PBEsol gives InAlP2 (P-4m2) (+3% biaxial strain in the (001) plane) an energy relative to the unstrained cell of 12.58 meV/atom and a mean in-plane stress, positive in tension of 2.882 GPa.
SevenNet-l3i5 (machine-learned potential) predicts that LaLuAg2Cu2Zn6 (Imm2) (-1.6% biaxial strain in the (010) plane) has an energy relative to the unstrained cell of 3.509 meV/atom and a mean in-plane stress, positive in tension of -2.037 GPa.
PET-OMat-S (machine-learned potential) gives hexagonal CaBi (P6<sub>3</sub>/mmc) (ε<sub>biax</sub> = -1.6% in the (0001) plane) an energy relative to the unstrained cell of 5.636 meV/atom and a mean in-plane stress, positive in tension of -1.690 GPa.
r2SCAN gives In4AsPSb2 (Cm) (+3.6% shear strain between [010] and [100]) an energy relative to the unstrained cell of 2.529 meV/atom and a shear stress of 0.725 GPa.